Calculated properties

LiZnPS4 (I-4), (100) surface, 11.4 Å film
functional: PET-OMat-S (machine-learned potential)
surface energy γ: 0.23 J m-2

tetragonal BaFe2As2 (I4/mmm, #139), (1 0 1) surface plane, d_slab = 7.5 Å
functional: MACE-MPA-0 (machine-learned potential)
surface energy γ: 0.87 J m-2

LiCoAs (P4/nmm, #129), (1 0 0) surface plane, d_slab = 7.5 Å
functional: DFT (PBE)
surface energy γ: 1.08 J m-2

IrPdSi2 (Pmn21, #31), (1 0 0) surface plane, d_slab = 3.5 Å
functional: PET-OMat-S (machine-learned potential)
surface energy γ: 1.31 J m-2

ScTaC2 (R-3m, #166), (11-20) surface plane, d_slab = 9.5 Å
functional: RPBE
remark: doubtful: it includes the strain energy of another functional's geometry
surface energy γ: 3.00 J m-2

PtCuAl2 (P21, #4), (1 0 0) surface plane, d_slab = 4.7 Å
functional: MACE-MPA-0 (machine-learned potential)
surface energy γ: 1.05 J m-2

corundum-type In2O3, (10-11) surface plane, d_slab = 9.2 Å
functional: DFT (LDA)
remark: doubtful: it includes the strain energy of another functional's geometry
surface energy γ: 1.69 J m-2

PbCdTe2 (R-3m, #166), (10-10) surface plane, d_slab = 5.2 Å
functional: DFT (PBEsol)
remark: doubtful: it includes the strain energy of another functional's geometry
surface energy γ: 0.32 J m-2